Crystal & Symmetry & System & Method & Remark & Result \\
\hline
AsSbSTe2 & - & sheet & PBE+D3(BJ) & - & directionally averaged hole effective mass (harmonic mean) 0.605 m₀ \\
Nb2CuAl & Pmmm & +0.5% biaxial strain in the (001) plane & PBEsol & doubtful & avg. Fermi velocity v_F 3.547 10⁵ m/s \\
LuLaIr6B4 & P6/mmm & - & PBE & - & electronic density of states near the Fermi level (within about 0.4 eV) 0.359 states/eV per atom \\
Pb5SSe4 & R3m & - & PET-OMat-S (machine-learned potential) & doubtful: it relaxed to a cell whose proportions differ from the given one's by over 8%; without LO-TO splitting & maximum zone-center phonon frequency (no LO-TO splitting) 203 cm-1 \\
ScCu2InO4 & C2/m & - & LDA & without LO-TO splitting & maximum zone-center phonon frequency (no LO-TO splitting) 696 cm-1 \\
Hf4Al2CN & P-3m1 & +0.5% biaxial strain in the (0001) plane & PBEsol & - & electronic density of states near the Fermi level (within about 0.2 eV) 0.360 states/eV per atom; E_strained − E_unstrained 0.700 meV/atom; average in-plane stress (tensile positive) 1.338 GPa \\
Ta3SnSe6 & P6_3/mcm & on the lattice of Ta3SnS6 & PBEsol & - & electronic density of states near the Fermi level (within about 0.4 eV) 0.303 states/eV per atom \\
WTaAg2 & Imm2 & at 6 GPa & PBEsol & - & electronic density of states near the Fermi level (within about 0.2 eV) 0.940 states/eV per atom; avg. Fermi velocity v_F 2.826 10⁵ m/s \\
In2GaAlO6 & R3 & - & MACE-MPA-0 (machine-learned potential) & without LO-TO splitting & maximum zone-center phonon frequency (no LO-TO splitting) 629 cm-1 \\
SrTaNb2O6 & Amm2 & - & r2SCAN & - & electronic density of states near the Fermi level (within about 0.2 eV) 0.253 states/eV per atom \\
BaCaHfZrO6 & Pmmm & on the lattice of BaPbHfZrO6 & PBEsol & - & mean distance to the closest neighbouring atom 2.245 angstrom; avg. NN distance at the Ca site (12 neighbors) 2.920 angstrom \\
CoPtNi2 & P2/m & - & PBE & - & electronic density of states near the Fermi level (within about 0.2 eV) 1.364 states/eV per atom; avg. Fermi velocity v_F 2.507 10⁵ m/s; spin polarisation near the Fermi level -72.45 %; maximum site-projected spin moment 1.791 μB \\